At the DFT-PBEsol level, cubic indium tungsten oxide (InWO₃) in Pm-3m, no. 221 (under uniaxial strain of -0.75% in the [001] direction) (remark: without LO-TO splitting) shows a highest optical phonon frequency at Γ of 516 1/cm.

At the DFT-PBEsol level, cubic tin lead zirconium oxide (Sn₂PbZrO₆) in Fm-3m, no. 225 shows a ΔEf of -1.6 eV atom⁻¹.

At the PET-MAD-S 1.6 (machine-learned potential) level, monoclinic indium gallium arsenide (In₃GaAs₄) in Cm, no. 8 shows an atomic volume of 27 Å³/atom.

According to PBE+D3, a sheet of Bi3SbS3Te3 (-1% biaxial strain in its plane) (remark: doubtful) has an EA of 4.5 eV.

At the DFT-r2SCAN level, monoclinic Tl₃AsSe₂S in Cm, no. 8 (remark: without LO-TO splitting) shows a highest optical phonon frequency at Γ of 342 1/cm.

At the DFT-r2SCAN level, monoclinic Zr₄GeP₇ in Pm, no. 6 shows a mean first-shell distance at the P site of 2.708 Å.

According to DFT-PBE, hexagonal scandium indium oxide (ScInO₃) in P6₃/mmc, no. 194 (remark: without LO-TO splitting) has a highest optical phonon frequency at Γ of 612 1/cm.

According to DFT-PBE, cubic zinc sulfate in F-43m, no. 216 (remark: doubtful) has a directional harmonic mean hole mass ⟨1/mh*⟩⁻¹ of 6.088 m0.